monoclinic tellurium tetrabromide (TeBr4) (C2/c), neutral vacancy on the Br sublattice (V_Br) (2-fold site), 30 atoms per supercell | PBEsol+D3 | net spin moment of the cell 1 μB | largest spin moment on one atom 0.246 μB